| Crystal | Space group | Case | Functional | Remark | Result |
|---|---|---|---|---|---|
| (010)-oriented Nb2O8TaV surface | Imm2, no. 44 | 6.8 Å thick film | DFT-PBEsol | not the ground state | DOS within ~0.2 eV of E_F 0.419 states/eV per atom; spin polarization around the Fermi energy 10.48 %; largest local magnetic moment (spin contribution) 1.708 Bohr magnetons |
| Mg2CdZnO4 | P-4m2 | neutral Cd-on-Zn antisite, 32-atom cell | hybrid DFT (HSE06) | - | calculated width of the largest electronic gap close to E_F 2.858 eV; calculated gap between the highest occupied and lowest unoccupied levels 2.858 eV |
| In4SSe3 | P-3m1, no. 164 | neutral vacant Se site (VSe) (site 2 of 3), relative to the pure elements, supercell of 48 atoms | r²SCAN+rVV10 | - | E_form 2.56 eV |
| HfSe5 | Cmcm, no. 63 | - | rev-vdW-DF2 | - | calculated E_gap 0.00 eV |
| Br2ClCs4H | P2/m, no. 10 | I at the Br position (IBr) (site 2 of 2), 1 in every 8 substituted | hybrid DFT (HSE06) | - | calculated width of the largest electronic gap close to E_F 4.186 eV; calculated gap between the highest occupied and lowest unoccupied levels 4.186 eV |
| Ag3Au3Mg2 | Immm, no. 71 | Ni at the Au position (NiAu) (14-fold site), 1 in every 12 substituted | DFT-PBEsol | - | substitutional energy 0.94 eV |
| La2PtSe | R-3m, no. 166 | S at the Se position (SSe), 1 in every 7 substituted | hybrid DFT (HSE06) | - | DOS within ~0.4 eV of E_F 0.571 states/eV per atom |
| UCuSb2 | P4/nmm | (101) surface, 7.8 Å film | DFT-PBEsol | - | surface energy σ 1.06 J m-2 |
| Co3Sc2Zr | P4/mmm, no. 123 | - | DFT (r2SCAN) | - | net magnetic moment μ 0.24 μ_B/atom |
| GaPdRuZr | I-4m2, no. 119 | - | HISS | - | DOS within ~0.4 eV of E_F 0.222 states/eV per atom |
| RbK3Ag2Sb2 | Pm | - | DFT (r2SCAN) | - | a-axis lattice constant 6.635 Å; lattice constant b 6.324 Å; c 6.911 Å |
| Cu2PdTi2Zn2 | R-3m, no. 166 | - | SOGGA | - | DOS within ~0.4 eV of E_F 0.600 states/eV per atom; spin polarization around the Fermi energy 0.65 %; largest local magnetic moment (spin contribution) 0.434 Bohr magnetons |
| fluorite-type Al2Pt | - | Mo at the Pt position (MoPt), 1 in every 16 substituted | SG4 | - | DOS within ~0.4 eV of E_F 0.401 states/eV per atom |
| FeLaO6Sr2 | Fm-3m, no. 225 | - | DFT (r2SCAN) | not the ground state; doubtful | orientationally averaged effective hole mass (harmonic average) 1.790 m0 |
| (10-10)-oriented GaMgSc surface | P6_3/mmc, no. 194 | 4.1 Å thick film | hybrid DFT (HSE06) | - | calculated E_gap 0.00 eV |
| Lu2Pt10AsP | I4/mmm | - | PET-MAD-S 1.6 (machine-learned potential) | - | E_f -0.82 eV per atom |
| La3ZnIn2 | P4/mmm | (110) surface, 5.3 Å film | HSE03+SOC | doubtful: it includes the strain energy of another functional's geometry | surface energy σ 0.81 J m-2 |
| C2GeHf4Si | P-6m2, no. 187 | - | DFT-PBEsol | - | compression modulus 169 GPa |
| In2IrMg4Pd | P-6m2, no. 187 | neutral vacant Mg site (VMg) (next to 3 In, 1 Ir, 4 Mg and 3 Pd), relative to the pure elements, supercell of 32 atoms | vdW-DF-cx | doubtful: it includes the strain energy of another functional's geometry | E_form 0.73 eV |
| GaPtRh2Sc4 | R-3m, no. 166 | - | DFT (r2SCAN) | - | a-axis lattice constant 4.608 Å; c 22.71 Å |
| CuF6K2Ni | I4/mmm, no. 139 | Zn at the Cu position (ZnCu), 1 in every 4 substituted | DFT-PBEsol | - | a-axis lattice constant 5.656 Å; c 7.989 Å; mean dopant–neighbour distance over the 6 closest atoms 2.014 Å; ΔV_atom/V_atom 0.557 % |
| (11-20)-oriented CoFe5Mn2 surface | R3m, no. 160 | 4.8 Å thick film | DFT-PBEsol | doubtful | average nearest-neighbor distance ⟨d_NN⟩ 2.344 Å; distance between the top and bottom atomic planes of the slab 3.996 Å; minimum nearest-neighbour distance 2.305 Å |
| CaIrNiP2 | I-4m2 | (100) surface, 3.9 Å film | r²SCAN+rVV10 | - | DOS within ~0.2 eV of E_F 0.652 states/eV per atom |
| Cr2Hf3Si4Ti | Amm2, no. 38 | - | DFT (r2SCAN) | - | calculated E_gap 0.00 eV |